Computed values

Calculations on Ga₂InAlSb₄ in Pm (biaxially strained by +1.6% in the (001) plane) with PET-OMAD-S (machine-learned potential) yield a volume per atom of 31 Å³/atom.

Calculations on Ta₂O₅ in Cmmm ([010] axis strained uniaxially by +2.4%) with SevenNet-l3i5 (machine-learned potential) yield a strain energy E_s of 5.871 meV atom⁻¹ and a tension-positive uniaxial stress of 5.397 GPa.

With DFT (r2SCAN), we obtain for TiGe₂O₆ in C2 an electron effective mass of 1.65 m_0.

With DFT (LDA), we obtain for Ni₄CoSi₁₀ in R-3m (biaxially strained by +2.4% in the (0001) plane) (remark: doubtful) a strain energy E_s of 14.92 meV atom⁻¹.